Computed values

GaIn2Mg7 [No. 156] was studied in r2SCAN, where its In 5s projected DOS at the Fermi level (states/eV per In atom) equals 0.027, its In 5p projected DOS at the Fermi level (states/eV per In atom) equals 0.78, its Ga 4s projected DOS at the Fermi level (states/eV per Ga atom) equals 0.039 and its Ga 4p projected DOS at the Fermi level (states/eV per Ga atom) equals 0.56.